With RPBE+D3, we obtain for a nanosheet of germanium carbide (GeC) an ionization energy of 4.74 eV.

With DFT-PBE, we obtain for a rhombohedral Zn2SeTe(11-20) slab (space group R3m) (6.3 Å thick film) an electron affinity of 3.72 eV.

With PW91, we obtain for B2 ScCu (space group Pm-3m) a density of states within about 0.4 eV of the Fermi level of 0.823 states/eV per atom.

Calculations on N substituting for O in CuO (space group P42/mmc) (25% N) with DFT-PBEsol yield a density of states within about 0.4 eV of the Fermi level of 0.445 states/eV per atom.

With DFT-PBE, we obtain for monoclinic Zr4PtPd3SiGe3 (space group Pm) a density of 9.059 g/cm³, a mean distance to the nearest neighbour of 2.617 Å, a lattice constant a of 6.703 Å, a lattice constant b of 3.971 Å, a lattice constant c of 7.748 Å and a β of the conventional cell of 90.46 °.

With DFT-PBE, we obtain for a neutral Y vacancy (site 1 of 2) in Sc2Y2AlN5 (space group R3m) (30-atom cell, from the pure elements) (remark: doubtful: it includes the strain energy of another functional's geometry) a formation energy of 8.04 eV.

With DFT-PBEsol, we obtain for rutile cobalt(II) fluoride a theoretical band gap of 0.00 eV.

With HSEsol, we obtain for a (101)-oriented slab of RbInTe2 (approximately 8 Å thick, with Au on the outermost Rb sites) an electron affinity of 3.94 eV.

With DFT-PBE, we obtain for a neutral N-on-C antisite in Ti2HfCN2 (space group P3m1) (24-atom cell) a density of states within about 0.4 eV of the Fermi level of 0.366 states/eV per atom.

Calculations on rhombohedral InAlO3 (space group R-3c) with LAK yield a mean electron effective mass of 0.30 m_e.

With HSE06@PBE, we obtain for a (111) slab of cubic cesium hexabromoselenate (Cs2SeBr6) (space group Fm-3m) (12.3 Å thick film) an ionization energy of 6.80 eV.

With DFT-PBEsol, we obtain for a N dopant on an O site (NO) (6-fold site) in tetragonal Sr2ZrRuO6 (space group I4/m) (16.7% N doping) a density of states within about 0.4 eV of the Fermi level of 0.385 states/eV per atom, a spin polarisation near the Fermi level of 6.49 %, a net spin moment of the cell of 1.881 μB and a largest spin moment on one atom of 0.744 μB.